Simulation summary

r2SCAN+rVV10 gives the (010) surface of Ba2NbSi2 (space group Ibam) a surface energy σ of 0.49 J m⁻².

DFT-r2SCAN predicts that the (10-1) surface of TlMgB5O10 (space group P2_1/c, no. 14) has a surface energy σ of 0.93 J m⁻².

DFT-r2SCAN predicts that the (3-1-21) surface of TlLa7GaAl7O24 (space group R3, no. 146) has a surface energy σ of 1.49 J m⁻².

DFT-r2SCAN gives the (100) surface of Ba4Sr3LaIr4Ta4O24 (space group P-43m, no. 215) a surface energy σ of 1.11 J m⁻².

r2SCAN+rVV10 predicts that the (21-30) surface of wurtzite ZnTe (space group P63mc) has a surface energy σ of 0.40 J m⁻². Experimentally, ZnTe (F-43m) has a surface energy of 0.56 J/m² ((110) face, fracture energy, fracture experiments).

DFT-r2SCAN predicts that the (013) surface of Re5PtB (space group Cmcm) has a surface energy σ of 3.03 J m⁻².

DFT-r2SCAN gives the (21-30) surface of Hf9W4Se (space group P6_3/mmc, no. 194) a surface energy σ of 1.92 J m⁻².

DFT (LDA) predicts that the (10-2) surface of ScHf6Zr3N12 (space group P2/m, no. 10) has a surface energy σ of 1.61 J m⁻².

r2SCAN+rVV10 gives the (01-12) surface of NaAgAl2O4 (space group P-3m1) a surface energy σ of 1.14 J m⁻².

DFT-r2SCAN gives the (111) surface of LaCu4Ag (space group F-43m) a surface energy σ of 1.23 J m⁻².

DFT-r2SCAN gives the (01-12) surface of ZrMo3O8 (space group P-3m1, no. 164) a surface energy σ of 1.91 J m⁻².

DFT-PBEsol gives the (113) surface of Ni4Zn2AlGe (space group P4/mmm, no. 123) (spin-unpolarized) a surface energy σ of 1.73 J m⁻².

DFT-r2SCAN gives the (310) surface of Na3VO4 (space group Pnma) a surface energy σ of 0.44 J m⁻².

DFT-r2SCAN predicts that the (0001) surface of SiO2 (space group P6/mmm, no. 191) has a surface energy σ of 0.01 J m⁻². In experiments on SiO2 (phase not stated), the mean surface energy is 0.287 J/m².

DFT-r2SCAN gives the (112) surface of Ti2Fe2Ru2AlSiH (space group Pmmm, no. 47) a surface energy σ of 1.71 J m⁻².

DFT-r2SCAN predicts that the (110) surface of Ra2InPaO6 (space group Fm-3m, no. 225) has a surface energy σ of 1.18 J m⁻².